r2SCAN+rVV10 run on silicon and cerium co-doped tetragonal-phase Hf0.5Zr0.5O2 (P42/nmc), at 3.12% and 3.12% of cation sites, respectively, stress-free, one quasi-random Hf15Zr15SiCeO64 cell (remark: the tetragonal cell is distorted, and is tetragonal only on average) finished: effective coordination number (ECN) of Si = 4.0, average bond length of Si = 1.666 Å, effective coordination number (ECN) of Hf = 6.5, average bond length of Hf = 2.128 Å, effective coordination number (ECN) of Zr = 6.5, average bond length of Zr = 2.143 Å
r2SCAN+rVV10 run on tetragonal (P42/nmc) ZrO2 with Si on 3.12% of the cation sites and Ti on 3.12% of the cation sites, stress-free, one quasi-random Zr30SiTiO64 cell finished: effective coordination number (ECN) of Si = 4.0, average bond length of Si = 1.673 Å, effective coordination number (ECN) of Zr = 6.5, average bond length of Zr = 2.142 Å, effective coordination number (ECN) of Ti = 4.7, average bond length of Ti = 1.923 Å